formula; symmetry; functional; zero-frequency electronic refractive index; optical permittivity ε_opt; refractive index at 589 nm; long-wavelength Δn; birefringence value (Δn) at λ = 589 nm; V_d
C14H14AgN5O3; P2/c; r2SCAN+rVV10 shifted to the HSE06 gap; 1.84; 3.39; 1.93; 0.248; 0.313; 11